r²SCAN run on CaMgGe3O8 [R-3m, No. 166], NSP calculation finished: atomic volume = 12.6 Å³ per atom
derived from HSE06, and from the study of self-trapping (r2SCAN, with the carrier's self-interaction removed), with any spin-orbit correction run on WO3 [Pnma, No. 62] finished: calculated bandgap with any SOC correction, minus the depth of the hole polaron level = 1.59 eV
a search for hops corrected in HSE06 (with a learned potential, which alone relaxed some or all structures) run on AgBiBr4 [P2/m, No. 10] finished: HSE06 migration energy for vacancy-mediated Br diffusion along the most favorable pathway = 0.17 eV
r²SCAN run on C15 HfW2 [Fd-3m, No. 227] (remark: +0.08 eV on another face) finished: adsorption energy of H2O relative to that of NH3 at the r²SCAN level = 0.438 eV
HSE06 with spin-orbit coupling run on AgGa2AsSe2 [I-4m2, No. 119] finished: E_g (HSE06+SOC) = 0.82 eV, spin splitting at the top of the valence band with the HSE06 hybrid functional = 0.000 meV, linear spin-splitting coefficient at the valence band maximum (HSE06) = 0.01 eV Å, Rashba contribution to the spin texture at the valence band edge (HSE06) = 0.00 %, HSE06 spin-splitting energy ΔE at the CBM = 0.000 meV, linear spin-splitting coefficient at the conduction band minimum (HSE06) = 0.11 eV Å
GGA-PBEsol run on Ta5Au [Cmmm, No. 65], (151) slab finished: work function = 4.41 eV
r2SCAN+rVV10 run on LuScO2I2 [Pmm2, No. 25] finished: formation enthalpy = -2.83 eV per atom
r²SCAN run on Zr2MoIn [P4/mmm, No. 123] finished: formation enthalpy = -0.28 eV per atom
r²SCAN run on Ti6TaRe2 [I4/mmm] finished: total magnetic moment per atom = 0.00 μ_B/atom
r²SCAN run on Zr16In8N7F [P-3m1, No. 164], NSP calculation finished: formation enthalpy = -1.19 eV per atom
HSE06 run on NdGaTe2 [P21/m, No. 11] (remark: 4f levels left out) finished: calculated E_g (direct) = 1.36 eV, calculated E_g (with SOC) = 1.21 eV
r²SCAN run on W2C [P-31m], dilute Zr solute finished: dilute heat of solution of Zr = -1.34 eV, heat of solution of zirconium at its solubility limit = 0.31 eV, change in crystal volume on incorporating a single zirconium impurity = 4.7 Å^3
r²SCAN run on CaNiPd3O8 [R-3m, No. 166], (0001) slab finished: surface energy γ = 0.76 J/m2
r2SCAN+D4 run on NbSe2 [P-6m2] (remark: the magnetic order is undecided) finished: total magnetic moment per atom = 0.29 μ_B/atom
GW (G0W0 from r2SCAN) run on X2-Sc2SiO5, start: r²SCAN finished: calculated bandgap energy = 7.50 eV
r²SCAN run on ThZr2Co9 [R-3m, No. 166] finished: highest magnetic moment on any atom = 1.55 μ_B, volume magnetization μ_0M = 0.72 T, absolute spin polarisation at the Fermi level = 41 %, energy gain of the FM state over the most stable alternative spin configuration = 30 meV per magnetic atom
GGA-PBEsol run on Ga2Al4O9 [C2/m, No. 12] finished: atomic volume = 9.7 Å³ per atom
band alignment in G0W0 (on r2SCAN's bands) run on CaAs2O6 [P-31m], (10-11) surface finished: depth of the G0W0 conduction band minimum below the vacuum level at the most stable surface = 3.10 eV
r²SCAN run on NbB3 [C2/c, No. 15] finished: elongation of the Wulff polyhedron = 1.02, Wulff shape flatness = 1.67, area fraction of the dominant facet family in the Wulff shape = 32 %, mean specific surface energy of the Wulff polyhedron = 2.01 J/m2, formation energy of a 5 nm nanoparticle = -0.368 eV per atom, sphericity Ψ of the equilibrium particle shape = 0.88
r²SCAN run on LaYNi10 [Pmmm, No. 47] finished: shear modulus of elasticity = 69 GPa, elastic modulus (E) = 181 GPa
r²SCAN run on Li2AgAl [F-43m] finished: mass density = 4.00 g cm⁻³, energy relative to competing phases = -11 meV atom⁻¹, crystal binding energy relative to isolated atoms = 2.63 eV per atom, electronic DOS g(E_F) = 0.31 per eV per atom
HSE06 run on LiCaP [Pnma, No. 62] finished: calculated E_g (direct) = 2.03 eV
r2SCAN+rVV10 run on ordered Mg0.4Hg0.2Zn0.4Se [I-4m2, No. 119] finished: total magnetic moment per atom = 0.00 μ_B/atom
r²SCAN run on Zr3Si [P42/n, No. 86], (111) slab finished: work function = 3.53 eV
r²SCAN run on CCTO (CaCu3Ti4O12) finished: formation enthalpy = -2.58 eV per atom
r²SCAN run on W54F [P-4m2], no spin finished: mass density = 18.97 g cm⁻³, crystal binding energy relative to isolated atoms = 7.79 eV per atom, electronic DOS g(E_F) = 0.41 per eV per atom
GGA-PBEsol run on Ta5N6 [P63/mcm, No. 193], (10-12) slab finished: surface energy γ = 2.21 J/m2
r²SCAN run on Ti2Nb2C3 [C2/m, No. 12], (31-1) slab finished: work function = 3.97 eV
r²SCAN run on ZrTi3In2N2 [P3m1], (10-11) surface finished: surface energy γ = 1.64 J/m2
r2SCAN+rVV10 run on AgMgGaSe3 [C2221, No. 20], (301) slab finished: surface energy γ = 0.61 J/m2
r²SCAN run on Zr4AlSnC2 [P-6m2, No. 187] finished: total magnetic moment per atom = 0.00 μ_B/atom
HSE06 run on Rb2SnSi3O9 [P63/m, No. 176] finished: calculated E_g (direct) = 6.35 eV